Calculated properties

We ran HISS on tetragonal AgAuSn$_2$Sb$_2$ in P-4m2, tetragonal and found that its ΔH$_{mix}$ relative to AgSnSb (F-43m) and AuSnSb (F-43m) is -2.855 meV atom⁻¹.